ordered Hg<sub>0.5</sub>Mg<sub>0.5</sub>Se<sub>0.5</sub>Te<sub>0.5</sub> [Pmn2<sub>1</sub>, No. 31] by SevenNet-l3i5 (machine-learned potential) => enthalpy of formation -0.63 eV per atom
PtCdIn [P4/nmm] by r²SCAN => enthalpy of formation -0.46 eV per atom
AuIn3As2Se2 [P-4m2] by LDA => enthalpy of formation -0.17 eV per atom
W<sub>3</sub>VS<sub>8</sub> [P-6m2, No. 187] by r²SCAN+D3(BJ) (remark: doubtful: it includes the strain energy of another functional's geometry) => enthalpy of formation -1.04 eV per atom
Ba<sub>4</sub>SbTe<sub>2</sub>I [Cmme, No. 67] by PBEsol+D3(BJ) (remark: doubtful: it includes the strain energy of another functional's geometry) => enthalpy of formation -1.61 eV per atom
WAu<sub>3</sub> [P6<sub>3</sub>/mmc, No. 194] by PET-OMat-S (machine-learned potential) => enthalpy of formation 0.51 eV per atom
HfV<sub>2</sub>SSe<sub>5</sub> [P3m1, No. 156] by r²SCAN+D3(BJ) => enthalpy of formation -1.07 eV per atom
GeO<sub>2</sub> [C2/m, No. 12] by rVV10 (remark: doubtful: it includes the strain energy of another functional's geometry) => enthalpy of formation -1.54 eV per atom; vs expt.: GeO2 (phase not stated): formation enthalpy -580 kJ/mol (298 K)
Sc<sub>2</sub>Cu<sub>2</sub>Sn [P4/mbm, No. 127] by LAK => enthalpy of formation -0.39 eV per atom
ZrCu<sub>4</sub>Cd [F-43m, No. 216] by MACE-MPA-0 (machine-learned potential) => enthalpy of formation -0.15 eV per atom
LaAuSn [P63mc] by GGA-PBEsol => enthalpy of formation -0.90 eV per atom
Mg<sub>2</sub>CdPbSeTe<sub>3</sub> [Pm, No. 6] by MACE-MPA-0 (machine-learned potential) => enthalpy of formation -0.66 eV per atom
TiMnAu<sub>4</sub>Zn<sub>2</sub> [P4/mmm, No. 123] by mBEEF (remark: doubtful: it includes the strain energy of another functional's geometry) => enthalpy of formation -0.39 eV per atom
MoPd [Pm-3m, No. 221] by OFR2 => enthalpy of formation 0.49 eV per atom
Hf<sub>3</sub>NbN<sub>4</sub> [Fmmm, No. 69] by optPBE-vdW (remark: doubtful: it includes the strain energy of another functional's geometry) => enthalpy of formation -1.70 eV per atom
HgCd<sub>5</sub>S<sub>4</sub>Te<sub>2</sub> [P3m1, No. 156] by GGA-PBEsol => enthalpy of formation -0.45 eV per atom